Calculated properties

r²SCAN+rVV10 gives Ba2Sc2Ge2O (I4/mmm) an elastic shear modulus of 34.7 GPa, an E-modulus of 82.9 GPa, a Poisson's coefficient ν of 0.20, a mass density of 5.10 g/cm3, a B of 41.0 GPa and a universal anisotropy factor A_U of 1.7. r²SCAN+rVV10 gives C6H12CaO14P2 (P-1) an elastic shear modulus of 12.3 GPa, an E-modulus of 30.8 GPa, a Poisson's coefficient ν of 0.25, a mass density of 2.02 g/cm3, a B of 17.8 GPa and a universal anisotropy factor A_U of 3.1. r²SCAN+rVV10 gives La2Bi7O14 (P1) an elastic shear modulus of 20.2 GPa, an E-modulus of 52.5 GPa, a Poisson's coefficient ν of 0.30, a mass density of 8.23 g/cm3, a B of 39.4 GPa and a universal anisotropy factor A_U of 2.3. r2SCAN predicts that TaFeRuIr (Pmmm) has an elastic shear modulus of 103 GPa, an E-modulus of 272 GPa, a Poisson's coefficient ν of 0.32, a mass density of 15.3 g/cm3, a B of 245 GPa and a universal anisotropy factor A_U of 1.7. r2SCAN predicts that La2Y3Ag3 (Immm) has an elastic shear modulus of 17.3 GPa, an E-modulus of 46.8 GPa, a Poisson's coefficient ν of 0.35, a mass density of 6.64 g/cm3, a B of 51.4 GPa and a universal anisotropy factor A_U of 0.48. r2SCAN predicts that URe2 (Cmcm) has an elastic shear modulus of 29.0 GPa, an E-modulus of 82.8 GPa, a Poisson's coefficient ν of 0.43, a mass density of 18.6 g/cm3, a B of 184 GPa and a universal anisotropy factor A_U of 2.6. r2SCAN predicts that Mg7Ga4 (P-6m2) has an elastic shear modulus of 31.7 GPa, an E-modulus of 78.9 GPa, a Poisson's coefficient ν of 0.25, a mass density of 3.39 g/cm3, a B of 51.1 GPa and a universal anisotropy factor A_U of 0.27. r²SCAN+rVV10 predicts that C12H12O2 (P21/c) has an elastic shear modulus of 5.7 GPa, an E-modulus of 14.8 GPa, a Poisson's coefficient ν of 0.31, a mass density of 1.43 g/cm3, a B of 12.7 GPa and a universal anisotropy factor A_U of 4.2. r2SCAN predicts that Au7P10I (P-31m) has an elastic shear modulus of 40.8 GPa, an E-modulus of 107 GPa, a Poisson's coefficient ν of 0.31, a mass density of 8.03 g/cm3, a B of 89.8 GPa and a universal anisotropy factor A_U of 1.9. r2SCAN gives RuH (Fm-3m) an elastic shear modulus of 178 GPa, an E-modulus of 446 GPa, a Poisson's coefficient ν of 0.25, a mass density of 10.8 g/cm3, a B of 298 GPa and a universal anisotropy factor A_U of 0.01. r2SCAN predicts that ScPt5Al (P4/mmm) has an elastic shear modulus of 83.2 GPa, an E-modulus of 219 GPa, a Poisson's coefficient ν of 0.32, a mass density of 15.5 g/cm3, a B of 197 GPa and a universal anisotropy factor A_U of 0.43. r2SCAN gives CrRh2Pt (P4/mmm) an elastic shear modulus of 137 GPa, an E-modulus of 343 GPa, a Poisson's coefficient ν of 0.25, a mass density of 13.4 g/cm3, a B of 233 GPa and a universal anisotropy factor A_U of 0.34.